compound; symmetry; case; theory; remark; result
Zr4Y3N8; #12; -; DFT-r2SCAN; -; compression modulus 195 GPa
Y2Te2S; #70; -; the study of doping limits (r²SCAN+rVV10, against HSE06's band edges); -; "p-type doping limit relative to the valence band maximum 0.36 eV; n-type Fermi-level limit below EC -0.84 eV; lower of the two doping limits, each measured into the gap from its band edge -0.84 eV"
ordered Mg0.75Cd0.25S; #215; Cu_Mg defect; r²SCAN, against HSE06's band edges; -; "donor depth below Ec 3.16 eV; energy of the defect's acceptor level (E_VBM = 0) 1.84 eV; min(ET − EV, EC − ET) for the deepest defect level 1.84 eV; defect luminescence band maximum 1.59 eV; classical carrier capture barrier ΔEb 1.86 eV"
Hf7CrO16; #1; -; MS2; -; volume per atom 11 Å^3/atom
Pd13S2; #2; -; r²SCAN+rVV10; -; "elongation of the equilibrium crystal habit 1.05; equilibrium crystal shape (ECS) flatness 1.073; area fraction of the dominant facet family in the Wulff shape 16 %; surface energy weighted by Wulff facet area fractions 1.50 J/m²; formation energy at a particle size of 5 nm 0.078 eV/atom; Wulff shape sphericity Ψ 0.95"
Ni2CuO4; #141; (110) surface plane; DFT-r2SCAN; -; workfunction 5.7 eV
Sn4Na15; #220; (110) surface plane; DFT-r2SCAN; on the second side of (110), O next to Na, H to Na and Sn; "r2SCAN activation energy for dissociation of adsorbed H2O 0.26 eV; r2SCAN transition-state energy for H2O dissociation -0.578 eV"
BaPd2Se4; P21/m; (10-2) surface; DFT-r2SCAN; -; VBM depth below vacuum 4.8 eV